First-principles data

1. Ca2P2Se6 (space group R-3): r²SCAN+rVV10 magnetic moment per atom 0.00 μB/atom
2. MnTaO3F (space group C2/m): r²SCAN+U magnetic moment per atom 0.42 μB/atom
3. Zr2Ru (space group I4/mcm): r²SCAN magnetic moment per atom 0.00 μB/atom
4. FeSbSe (space group P21/c): r²SCAN+rVV10 magnetic moment per atom 0.00 μB/atom
5. ScInF6 (space group Fm-3m): r²SCAN0 magnetic moment per atom 0.00 μB/atom
6. LaNi4F12 (space group Im-3): r²SCAN magnetic moment per atom 0.00 μB/atom
7. ZnIn2At4 (space group P2_1): r²SCAN+rVV10 magnetic moment per atom 0.00 μB/atom
8. Li2Ni4TiO8 (space group P-1): r²SCAN magnetic moment per atom 0.13 μB/atom
9. Cs2RbScBr6 (space group Fm-3m): r²SCAN+rVV10 magnetic moment per atom 0.00 μB/atom
10. Ag5PS4Cl2 (space group Amm2): r²SCAN magnetic moment per atom 0.00 μB/atom
11. CsBaTaO4 (space group Pnma): HSEsol magnetic moment per atom 0.00 μB/atom
12. Mo4B2C3 (space group P63/mmc): r²SCAN magnetic moment per atom 0.00 μB/atom
13. RbFeMo2O8 (space group P-3m1): r²SCAN+U (remark: the magnetic order is undecided) magnetic moment per atom 0.00 μB/atom
14. VOF (space group Pna2_1): r²SCAN magnetic moment per atom 0.67 μB/atom
15. NiAs-type PtSb (space group P63/mmc): GGA-PBE magnetic moment per atom 0.00 μB/atom
16. Mn5TeO8 (space group R-3m): r²SCAN+U magnetic moment per atom 0.36 μB/atom